Simulation summary

formula  space group  functional  result
InSnO2  I4mm  r²SCAN, for the best-conducting or the mean polarisation  photon energy at which transitions between bands give an ε2 of 1 for the best-conducting or the mean polarisation 0.91 eV; energy of the lowest plasmon for the best-conducting or the mean polarisation 1.87 eV
Na6Cu3Ti2SnO12  C2/m  HSE06, on the structure from r²SCAN+U, of the electrons alone, at long wavelengths  refractive index 1.966; birefringence 0.397